Computed values

compound & symmetry & case & method & remark & result \\
\hline
CeSiO & Cmcm, no. 63 & (150) surface & DFT (r2SCAN) & - & E$_{surf}$ 0.91 J/m2 \\
ZrIn & P4/mmm, no. 123 & - & derived from r2SCAN, and from the RPA on the lowest face (on RPBE's orbitals, with r2SCAN's relaxation) & - & Rice–Thomson ratio μb/γ (b = atomic spacing, γ = RPA surface energy) 10.3 \\
BaHfN$_{2}$ & P4/nmm, no. 129 & - & r2SCAN, harmonic & - & lowest Γ-point optical phonon frequency (r2SCAN, negative if imaginary) 71 cm-1; maximum Γ-point phonon frequency ω$_{max}$ (r²SCAN, no non-analytic term correction) 717 cm-1; lowest r2SCAN phonon frequency at zone-boundary points q = G/2 (negative if imaginary) 35 cm-1; most negative vibrational frequency with the r2SCAN meta-GGA (0 if all frequencies are real) 0 cm-1; phonon cutoff frequency from r2SCAN 753 cm-1; avg. phonon freq. (DFT, r2SCAN) 284 cm-1 \\
low-pressure Mg$_{3}$BN$_{3}$ & - & - & GW (G0W0 from r2SCAN) & - & calculated band gap E$_{g}$ 3.29 eV \\
Sm2TmSi2 & P4/mbm & interstitial Zn & DFT (r2SCAN) & 4f moments left out & interstitial zinc binding energy -1.41 eV; insertion voltage V$_{ins}$ (one Zn atom added) -0.71 V; partial atomic volume of a single added Zn atom 12.0 Å^3; change in total magnetization of the cell upon insertion of one Zn atom -3.09 μB \\
double perovskite Ba$_{2}$HoSbO$_{6}$ & - & - & r2SCAN+rVV10 & - & volume per atom 14.7 Å3/atom \\
Ta$_{4}$BTe$_{8}$ & Pbam, no. 55 & - & r2SCAN+rVV10 & - & shear modulus G 29 GPa; Young's modulus 65 GPa \\
In$_{7}$Te$_{10}$ & R32, no. 155 & (02-21) surface & r2SCAN+rVV10 & - & E$_{surf}$ 0.40 J/m2 \\